gallium selenide (space group #12), in the GaTe lattice
functional: PET-MAD-S 1.6+D3(BJ) (machine-learned potential)
lowest zone-center optical phonon frequency (negative if imaginary): 52.62 cm-1

AuCu (space group Pm-3m)
functional: PBEsol
density of states N(E) averaged over approximately EF ± 0.2 eV: 0.288 states/eV per atom
mean Fermi velocity ⟨vF⟩: 12.42 10⁵ m/s
relative energy vs. the I41/amd polymorph: -13.36 meV atom⁻¹

PbAg3Ba (space group #107)
functional: HISS
atomic volume: 28 Å³/atom

LiYSTe (space group #166)
functional: PET-OMat-S (machine-learned potential)
ΔHf: -1.6 eV/atom

Y2ZrC3 (space group I4/mmm)
functional: PBEsol
incompressibility: 156 GPa

ZnSnSb2 (space group I-42d)
functional: GAM
remark: without LO-TO splitting
highest phonon wavenumber at q = 0 (without LO–TO splitting): 167 cm-1

AlFBrI (space group #160)
functional: BEEF-vdW
lowest zone-center optical phonon frequency (negative if imaginary): -189.0 cm-1

W2TaN3 (space group #8)
functional: r2SCAN+D3(BJ)
density of states N(E) averaged over approximately EF ± 0.2 eV: 0.418 states/eV per atom

MgAl2TiO6 (space group R3), -3.6% uniaxial strain along [0001]
functional: HSE06
atomic volume: 9 Å³/atom

Fe2Co3Pt (space group P4mm)
functional: EAM (force field)
remark: doubtful: it relaxed to a cell whose proportions differ from the given one's by over 8%
C44: 128.6 GPa
VRH Poisson's ratio: 0.347
polycrystalline longitudinal elastic wave velocity vl: 5.231 km s⁻¹
isotropic aggregate VS: 2.531 km s⁻¹
θD from elastic constants: 375.4 K

Sn2YZn (space group #123)
functional: r2SCAN+SOC
atomic volume: 23 Å³/atom

V2Ta2CN3 (space group #6)
functional: HSE06
density of states N(E) averaged over approximately EF ± 0.2 eV: 0.424 states/eV per atom